formula  symmetry  theory  remark  result
P63/mmc Ti2GaN(0001) on P63/mmc Ti(0001)  -  r2SCAN+rVV10  -  work of separation W_sep 4.93 J/m^2; minimum distance across the interface d_min 2.90 Å; contact potential difference (CPD) 0.171 eV
InP (001) with a NbB2 overlayer  -  DFT (r2SCAN)  -  specific interface energy γ_i 1.15 J/m^2
fcc Cu (100) on top of cubic SrTe (100), coincidence cell 2  -  r2SCAN+rVV10  -  minimum distance across the interface d_min 2.68 Å; interface dipole 1.53 eV
bilayer with MgI2 on top of ZrS2  -  r2SCAN+rVV10  -  interface binding energy 11.0 meV Å⁻²; interlayer distance 3.53 Å; interface dipole -0.129 eV
cubic SiC2N4 (110)/orthorhombic Ca3GeO (001)  -  r2SCAN+rVV10 with HSE06 band edges  -  valence-band edge of SiC2N4 above that of Ca3GeO -3.12 eV; conduction-band edge of SiC2N4 above that of Ca3GeO 1.83 eV
hexagonal MgB2 (10-10) on top of tetragonal Bi2O2Se (103)  -  r2SCAN+rVV10  this method failed a lab check: work of separation  work of separation W_sep 1.86 J/m^2
perovskite YScO3 (001)/cubic ZnSe (110)  -  r2SCAN+rVV10 with HSE06 band edges  -  valence-band edge of YScO3 above that of ZnSe -1.38 eV; conduction-band edge of YScO3 above that of ZnSe 2.58 eV
rhombohedral NiCl2 (0001)/β-Zr2N2S (0001)  -  r2SCAN+rVV10 with HSE06 band edges  -  valence-band edge of NiCl2 above that of Zr2N2S -2.70 eV; conduction-band edge of NiCl2 above that of Zr2N2S 0.108 eV
trigonal Sc2C (01-11) on top of hexagonal MnTe (10-10)  -  r2SCAN+rVV10  -  minimum distance across the interface d_min 2.96 Å; interface dipole -1.24 eV
Ru3Os on amorphous HfO2  -  DFT (r2SCAN)  a learned potential made the glass  work function of the separated electrode 4.59 eV; unrelaxed W_ad 2.02 J/m^2
hexagonal MoS2 (0001) on top of orthorhombic InVO4 (010)  -  r2SCAN+rVV10  -  work of separation W_sep 0.264 J/m^2; minimum distance across the interface d_min 2.98 Å; interface dipole -1.17 eV
orthorhombic lanthanum monosilicide (LaSi)  Cmcm  DFT (r2SCAN)  -  incompressibility 66 GPa
fcc Au (111)/cubic BaF2 (110) stack, coincidence cell 3  -  r2SCAN+rVV10 with HSE06 band edges  this method failed a lab check: a barrier's change between two metals on one substrate  Schottky barrier Φ_n 4.59 eV; Schottky barrier Φ_p 4.24 eV
Tl (0001) bonded to K-terminated KMgF3 (001)  -  r2SCAN+rVV10  this method failed a lab check: a work of adhesion's change between two substrates  work of separation W_sep 0.250 J/m^2; adhesion work (no more than twice the surface energy of the metal) 0.254 J/m^2; contact angle 117 deg
Os (0001) bonded to Mo2N (101)  -  r2SCAN+rVV10  -  work of separation W_sep 4.32 J/m^2; adhesion work (no more than twice the surface energy of the metal) 4.32 J/m^2; contact angle 79.4 deg; interfacial distance 1.92 Å
rhombohedral Ga7Te10 (01-12)/α-AlAsO4 (01-12)  -  r2SCAN+rVV10 with HSE06 band edges  -  valence-band edge of Ga7Te10 above that of AlAsO4 4.44 eV; conduction-band edge of Ga7Te10 above that of AlAsO4 -0.306 eV